{"formula": "H2S adsorbed on bare ZrN(100)", "case": "coverage 0.73 per nm², intact", "xc": "r2SCAN+rVV10", "remark": "the program warned about an electronic state; at best metastable, as a reacted form is lower in r2SCAN+rVV10", "net Bader charge of the adsorbate [e]": -0.05, "adsorbate-induced work-function shift, Δφ [eV]": -0.02}